First-principles data

compound; space group; system; functional; remark; result
GaBaF5; P212121; Ga-site Mg; r2SCAN with HSE06 band edges; further charges may be stable; "unpaired electrons (charge 0) 1; unpaired electrons (charge -1) 0.00"
In2CaF8; C2/m; In-site Zr; r2SCAN with HSE06 band edges; further charges may be stable; "unpaired electrons (charge +1) 0.00; unpaired electrons (charge 0) 1"
GaZnAgTe3; Cm; missing Ga atom; r2SCAN+rVV10 with HSE06 band edges; further charges may be stable; "unpaired electrons (charge -2) 1; unpaired electrons (charge -3) 0.00"
Li2Mg2S3O12; Pbcn; Mg-site Cu; r2SCAN with HSE06 band edges; -; "unpaired electrons (charge +1) 2; unpaired electrons (charge 0) 1; unpaired electrons (charge -1) 0.00; unpaired electrons (charge -2) 1; unpaired electrons (charge -3) 0.00"
In2Ba3P4; C2/c; native In interstitial; r2SCAN+rVV10 with HSE06 band edges; further charges may be stable; "unpaired electrons (charge +3) 0.00; unpaired electrons (charge +1) 0.00; unpaired electrons (charge 0) 1; unpaired electrons (charge -1) 0.00"
PbAs2O6; P-31m; As-site W; r2SCAN with HSE06 band edges; -; "unpaired electrons (charge +1) 0.00; unpaired electrons (charge 0) 1; unpaired electrons (charge -1) 0.00"
alpha-quartz SiO2; P3221; As on O's site; r2SCAN with HSE06 band edges; further charges may be stable; "unpaired electrons (charge +3) 0.00; unpaired electrons (charge +2) 1; unpaired electrons (charge +1) 0.00; unpaired electrons (charge 0) 1; unpaired electrons (charge -1) 0.00"
Sr3GaN3; P63/m; Ga vacancy; r2SCAN with HSE06 band edges; further charges may be stable; "unpaired electrons (charge +3) 0.00; unpaired electrons (charge +2) 1"